{"formula": "Al4AsS3", "sg": "I4/mmm, no. 139", "xc": "r²SCAN", "average DOS within approximately ±0.4 eV of the Fermi level [states/eV per atom]": 0.302, "highest zone-center phonon frequency of the computed cell [cm^-1]": 277.5}
{"formula": "Fe2Pd4CuPt", "sg": "Cmmm, no. 65", "xc": "MACE-MPA-0 (machine-learned potential)", "remark": "without LO-TO splitting", "highest phonon wavenumber at q = 0 (without LO–TO splitting) [cm^-1]": 231}
{"formula": "RuAl5", "sg": "P-3m1, no. 164", "xc": "PBEsol", "average DOS within approximately ±0.2 eV of the Fermi level [states/eV per atom]": 0.454, "G_VRH [GPa]": 54.62, "Hill-averaged Young's modulus [GPa]": 139.9, "C11 [GPa]": 192.0, "C12 [GPa]": 61.30, "C13 [GPa]": 65.22}
{"formula": "LaLu3Te4F4", "sg": "Imm2, no. 44", "xc": "r²SCAN", "average volume per atom [Å³/atom]": 21.3}